First-principles data

1. wurtzite-type GaN with scandium substituted on 41.7% of the cation sites, cell relaxed to zero stress, single Ga<sub>28</sub>Sc<sub>20</sub>N<sub>48</sub> SQS, all units switched together via the layered hexagonal phase: HSE06 on r2SCAN+rVV10 geometries computed VBM–CBM gap (at the transition state) 2.84 eV
2. clean (100)-oriented TiN surface, reaction CHO2* → H* + CO2 at a full inhibitor layer of HCOOH (bound by HCOOH → CHO2* + ½ H2; 5.6 per nm²), in-plane cell area 1.78 nm²: r2SCAN+rVV10 d<sub>TS</sub>(C–H) of the bond cleaved in the reaction 2.03 angstrom, shorter of the two scissile oxygen–titanium bond distances at the transition state 2.22 angstrom, oxygen–titanium distance in the transition state for the longer of the two such bonds broken in the reaction 4.14 angstrom, lower limit of the transition-state imaginary frequency 318 1/cm, ZPE correction to the barrier -0.17 eV
3. reaction Ru(C6H6)(tmm)* → Ru(CH2C(CH)CH2)(C6H6)* + H* on Ru(0001), tmm: trimethylenemethane: harmonic transition-state theory on RPBE//rev-vdW-DF2 (remark: the reactant is unbound in this method, so this means little) log10 k<sub>fwd</sub> (s⁻¹) at 200 °C 9.7, log10 k<sub>fwd</sub> (s⁻¹) at 300 °C 10.2, log10 k<sub>fwd</sub> (s⁻¹) at 400 °C 10.5
4. an extra H atom in amorphous Ta4N5, mean over cells, without zero-point energy: PBEsol on rescaled r2SCAN geometries (remark: not checked against measurements; for H in metallic glasses such barriers are mostly above the measured ones; a learned potential made the glass) per-atom permeation barrier relative to gaseous H<sub>2</sub> 1.17 eV, diffusion activation energy 1.69 eV
5. melt-quenched amorphous InGaZnO<sub>4</sub> (quench rate 270 K/ps), O atom (bonded to 2 In and 1 Ga; to 2 In, 1 Ga and 1 Zn without the defect; 3.33 Å from the defect) at an O vacancy (charge +2; the missing O was bonded to 2 In, 1 Ga and 1 Zn; nearest metals In at 2.3 Å, Zn at 2.5 Å, In at 3.0 Å, Ga at 3.3 Å and Ga at 3.4 Å): HSE06 on r2SCAN geometries (remark: such values missed their lab check; a learned potential made the glass; includes a lasting rearrangement of the glass) ¹⁷O C_Q 5.54 MHz
6. bare (111)-oriented Cu<sub>2</sub>O surface, ordered monolayer of the amine C12H27N (R-NH2 → RNH2*, R = dodecyl), 3-molecule cell, 4.84 molecules/nm²: r2SCAN+rVV10 on rev-vdW-DF2 geometries (remark: not checked against measurements; a non-stoichiometric surface may be more stable; not every molecule is bonded to the surface; includes a rearrangement of the surface) ΔE<sub>rxn</sub> per molecule (vs uncoated surface + gas, negative if favourable) -2.32 eV
7. reaction Cu(Me-amd)* + O* → Cu* + CH3NC(CH3)(O)NCH3* on Cu(111), Me-amd: N,N'-dimethylacetamidinate: r2SCAN+rVV10//rev-vdW-DF2 (remark: this method puts whole depositions too far uphill) reaction energy with each species adsorbed separately 1.41 eV
8. 4H-silicon carbide, vacancy-titanium pair (V<sub>Si</sub>–Ti<sub>Si</sub>), 4H polytype, charge -3, spin 1/2, on the hexagonal site of Si and the quasi-cubic site of Si, about C1 symmetry, nucleus: C with 4 Si at 1.88 to 1.91 Å, 2.91 Å from the atom with the most spin: HSE isotropic ¹³C hyperfine coupling constant 15.2 MHz, b(¹³C) (where A∥ = a + 2b) 5.28 MHz, spin-up minus spin-down electron count in the atom's Voronoi cell 0.045 electrons, net s-electron spin within the atom's projector augmented-wave sphere 0.003 electrons, net p-electron spin within the atom's projector augmented-wave sphere 0.027 electrons